Computed values

InGaZnO4, recoiling O atom, layered, Ga/Zn-ordered structure, axes b < a < c, bonded to 3 In and 1 Zn, 182-atom cell at 0 K, kicked about 3° off [001], 60° from pointing at a bonded neighbour, on a line that passes 1.7 Å from the Zn atom 4.1 Å ahead, one trajectory after a recoil of 14.3 eV by r2SCAN molecular dynamics (remark: may be off, as a trajectory didn't conserve energy well) → kinetic energy of the primary knock-on atom at 27.4 fs 2.43 eV, kinetic energy of the primary knock-on atom at 42.39 fs 0.34 eV, kinetic energy of the primary knock-on atom at 63.83 fs 0.01 eV, kinetic energy of the primary knock-on atom at 92.93 fs 0.02 eV, kinetic energy of the primary knock-on atom at 141.68 fs 0.06 eV, kinetic energy of the primary knock-on atom at 209.18 fs 0.02 eV
Zn-doped InSb (F-43m, 9.0×10²⁰ cm⁻³, 6.25% of In sites substituted), without spin-orbit coupling, r2SCAN+rVV10 cell size and shape kept as before doping, periodically spaced neutral dopants by r2SCAN (remark: not checked against measurements) → valence-band shift ΔEv relative to the undoped crystal, aligned at the host cores 0.078 eV, Bloch character retained by the valence band edge 99 %, Zn contribution to the valence band maximum 1.5 %, EC(doped) − EC(undoped) with the host cores aligned 0.084 eV, unfolded spectral weight of the conduction band minimum 99 %, projection of the CBM state onto Zn 2.4 %